Calculated properties

Compound  Symmetry  System  Method  Remark  Result
tetragonal AsB2Ir5Mg2  P4/mbm  r2SCAN structure  r²SCAN  -  average Fermi velocity 6.19 ×10⁵ m/s
H scission step AlH2(N(CH3)2)* → AlH(N(CH3)2)* + H* on the Al/Sc termination of Al3Sc(111)  -  -  optB88-vdW//rev-vdW-DF2  this method puts whole depositions too far uphill  ΔE of reaction with adsorbates at infinite separation -0.11 eV
low-density a-InGaZnO4 model with ρ = 5.24 g·cm⁻³  -  Zn atom (bonded to 3 O; to 4 O without the defect; 1.57 Å from the defect) at an O vacancy (charge 0; the missing O was bonded to 1 Ga and 2 Zn; nearest metals Zn at 1.4 Å, Zn at 1.6 Å, Ga at 1.6 Å, Zn at 3.5 Å and Ga at 3.6 Å)  LAK on r2SCAN geometries  such values missed their lab check; a learned potential made the glass  ⁶⁷Zn quadrupole coupling constant (C_Q) -11.2 MHz
β-Si3N4(0001) surface terminated with 6.0 NH2 and 6.0 NH per nm²  -  band of the C-H stretch of CH bonded to two C and Hf (8 modes per cell) at the reacting site after the step N-H* + Hf(MeCp)2Me(OMe) → N-Hf(MeCp)2(OMe)* + CH4, 1.5 nm² cell  GGA-PBEsol  such values missed their lab check in r2SCAN+rVV10; the product may have lower forms  intensity-weighted centroid of the harmonic frequencies 3144 1/cm
adsorbate-free Mo(110)  -  surface Mo atom (bonded to 10 Mo, and to N of the adsorbate; 0.1 Å above the adsorbate-free surface's top heavy atom) beside reacted N2O (split into N2 (on Mo) and O (on Mo)), coverage 0.89 per nm²  r2SCAN on r2SCAN+rVV10 geometries  other products may be lower  ground-state Bader charge of Mo 0.30 e; Bader charge of Mo with the core hole (hole charge included) -0.14 e
H-passivated Si(111) surface with one H per top-layer Si  -  ordered monolayer of the alkyne C10H18 (Si-H* + R-C≡CH → Si-CH=CHR*, R = octyl), 3.13 molecules per nm², 2 per cell  rev-vdW-DF2  this kind of calculation missed its lab check  monolayer thickness (top atom of the uncoated surface to top atom of the molecules, excluding H) 8.9 Å
clean TiN(100) surface  -  reaction SiMe3(OMe) → SiMe3* + OMe* (SiMe3(OMe) = methoxytrimethylsilane), 1.16 nm² cell, gas at 10 Pa  transition-state theory on rev-vdW-DF2//r2SCAN+rVV10  this method missed its lab check on sticking probabilities; a higher saddle may lie on the way; no saddle was found; the path is probably at a poor site  log10 of the forward rate per site in s⁻¹ at 250 °C, ignoring the reverse reaction 2.8
zinc-blende SiGe  F-43m  interstitial F, an ordered alloy, charge 0, spin 1/2, about Cs symmetry  HSE  this charge is never the stable one  sum of F atomic spin populations 0.04 electrons; sum of Ge atomic spin populations 0.58 electrons; sum of Si atomic spin populations 0.38 electrons
amorphous HfO2 bearing 6.7 OH groups per square nanometer  -  O atom (bonded to C, and to Hf of the surface) of intact adsorbed HCOOH, coverage 0.84 per nm²  HSE06 ΔSCF on r2SCAN+rVV10 geometries  not checked against measurements; one small patch, and a learned potential made the glass; at best metastable, as a reacted form is lower; less sure, as electrons probably drifted into a level that the hole pulls down  O 1s core-level shift with respect to C-bound O in gaseous HCOOH -1.26 eV
polar orthorhombic (Pca21) HfO2 with Al on 12.5% of the cation sites and F on 6.25% of the anion sites  -  stress-free, one quasi-random Hf28Al4O60F4 cell, lowest unconstrained path found for polarization reversal in 32 formula units  DFT-LDA  not checked against measurements; a more distorted form of the stress-free polar phase is lower  ΔEsw (switching barrier) 38.6 meV per formula unit
a-Al2O3 surface terminated by OH (7.2 nm⁻²), with Ru(PhEt)(Et-chd) anchored through Ru to the O of a surface O-H group whose H has moved to the Et-chd ligand  -  reaction Ru(PhEt)(Et-chd·H)* + H2 → RuH(PhEt)* + Et-chd·H2, 1.11 nm² cell, gas at 10 Pa  transition-state theory on rev-vdW-DF2//r2SCAN+rVV10  not checked against measurements; a higher saddle may lie on the way; a lower path may exist; its electronic state is in doubt; one patch of a glass that a learned potential made; the slab has a lower form; with estimated vibrations  base-10 logarithm of the per-site net rate in s⁻¹ at 150 °C, assuming no competing reactions -13.1; base-10 logarithm of the per-site net rate in s⁻¹ at 250 °C, assuming no competing reactions -9.9; base-10 logarithm of the per-site net rate in s⁻¹ at 350 °C, assuming no competing reactions -7.7; base-10 logarithm of the per-site net rate in s⁻¹ at 450 °C, assuming no competing reactions -6.0
cubic Nb (columbium)  Im-3m  (112) coherent twin boundary, after sliding sideways from the ideal structure, under 2% compressive biaxial strain in the plane  RPBE on r2SCAN geometries  not checked against measurements  planar fault energy 248 mJ/m²
the gas-phase reaction WEt6 + NH3 → WEt5(NH2) + C2H6  -  -  ωB97M(2)//PBE0-D3(BJ)  not checked against measurements  298 K reaction enthalpy -114.3 kJ/mol
wurtzite ZnO with Na on 4.17% of the cation sites and compensating vacancies on 2.08% of the O sites  -  stress-free, one quasi-random Zn46Na2O47 cell, single domain  HSE  not checked against measurements  elastic stiffness coefficient c11 (Voigt notation) 195 GPa; elastic stiffness coefficient c12 (Voigt notation) 111 GPa; elastic stiffness coefficient c13 (Voigt notation) 96 GPa; elastic stiffness coefficient c33 (Voigt notation) 193 GPa; elastic stiffness coefficient c44 (Voigt notation) 39 GPa
a Ga dangling bond (backed by three N) with Ge in place of the Ga near the interface of Al2SiO5 on GaN(0001)  -  0.8 Å into the GaN from interface 1, the Ga face, (0001), of GaN against Al2SiO5  HSE  one site in one model; this method missed its lab check  thermodynamic charge-state transition energy (+2/+1) from the valence band top of GaN 1.15 eV; thermodynamic charge-state transition energy (+1/0) from the valence band top of GaN 1.74 eV
CH2C(CH)CH2O(ads) → CH2C(C)CH2O(ads) + H(ads) on the Ru(10-15) surface  -  -  RPBE//rev-vdW-DF2  not checked against measurements  ΔE of reaction with adsorbates at infinite separation -0.85 eV
cleavage of iodine from surface-bound SiIOCH3, with SiOCH3 and I both staying adsorbed, on NbSi2(10-12) terminated by silicon  -  -  optB88-vdW//rev-vdW-DF2  the same calculation in rev-vdW-DF2 missed its lab check; the surface itself rearranges  transition-state energy relative to the adsorbed reactant 0.18 eV
out-diffusion of hydrogen at the (111) face of platinum  -  the most weakly bound atom of an adsorbed layer of 14.8 H atoms/nm² (7 per cell), with the others left on the surface, from its most stable site up to 2.15 Å deep to that on the surface  RPBE on rescaled rev-vdW-DF2 geometries  not checked against measurements  energy barrier for the entire pathway, neglecting zero-point vibrational energy 0.24 eV
alpha-beryllium monoxide  -  P on the O site (P_O)  r²SCAN  -  number of unpaired electrons in the +5 charge state 0.0; number of unpaired electrons in the +2 charge state 1; number of unpaired electrons in the +1 charge state 0.0; number of unpaired electrons in the 0 charge state 1; number of unpaired electrons in the -1 charge state 0.0; P site-projected magnetic moment inside the PAW augmentation sphere, defect charge +2 0.36 Bohr magnetons
P6_3mc ZnO with a substitutional Ga_Zn concentration of 8.8×10²⁰ cm⁻³ (2.08% of Zn sites)  -  periodic array of neutral dopants, at the undoped r2SCAN lattice, no spin-orbit coupling  LAK on r2SCAN geometries  not checked against measurements  EF − EC 1.023 eV
amorphous 1:1:4 indium-gallium-zinc oxide  -  Zn atom (bonded to 4 O; 3.63 Å from the defect) at an O vacancy holding one H (charge -1; as H on metal; the missing O was bonded to 4 Zn; nearest metals Zn at 1.9 Å, Zn at 2.1 Å, Zn at 2.1 Å, Zn at 2.8 Å and Zn at 3.0 Å)  r²SCAN  not checked against measurements; a learned potential made the glass; it may ionize in a larger cell; metals trap two of the electrons, and in HSE06 such forms are almost never as stable as charge +1; without the cell's charged background, about 0.2 eV higher per unit of positive charge; with the core hole its sign may differ  initial-state Zn 1s core-level binding energy shift relative to the Zn average in the defect-free film 0.10 eV; initial-state Zn 1s core-level binding energy shift relative to the same atom in the defect-free structure 0.07 eV
OSG network (SiCOH) of composition Si27C18O45H54 with 1.5 silicon atoms per CH3 group  -  one H2 molecule, at one cell's bottleneck, in a ring of 13 Si and 13 O atoms, centred 1.39 Å from the nearest atom of the undisturbed glass, closest contact H to H 2.20 Å, at the transition state  r2SCAN+rVV10  the glass is a bond-switching model  largest harmonic wavenumber of the guest species with the host immobilized 4410 1/cm; ω_harm of the guest (2nd highest mode, fixed host) 460 1/cm; guest harm. vib. freq. (3rd highest, glass fixed) 240 1/cm; 4th highest guest harmonic frequency in the frozen-host approximation 210 1/cm
densified glassy SiO2  -  one N2 molecule, at one cell's lowest site, centred 2.83 Å from the nearest atom of the undisturbed glass, closest contact N to O 2.70 Å, at rest  r2SCAN+rVV10  the glass is a bond-switching model  net AIM charge on the molecule -0.02 e; intramolecular bond length 1.112 Å; largest single-atom displacement of the glass network 0.12 Å; glass strain energy 0.06 eV
orthorhombic OsTaTe4  Pmn21  r2SCAN structure, axes a < b < c  PBEsol + Boltzmann transport with a constant mean free path  not checked against measurements; without dispersion, so weakly bound layers or chains may lie too far apart  three-axis average of the transverse orbital MR at a field-mean free path product of 100 T nm 2.2 %; three-axis average of the transverse orbital MR at a field-mean free path product of 1000 T nm 95 %; longitudinal Lorentz-force magnetoresistance Δρ/ρ0 (three-axis mean, B × mean free path = 100 T nm) 0.59 %; longitudinal Lorentz-force magnetoresistance Δρ/ρ0 (three-axis mean, B × mean free path = 1000 T nm) 12 %